Simulation summary

compound; symmetry; method; birefringence Δn; refr. index
orthorhombic Ca(SCN)Cl; Pnma, orthorhombic; r²SCAN, of the electrons alone, at long wavelengths; 0.340; 1.866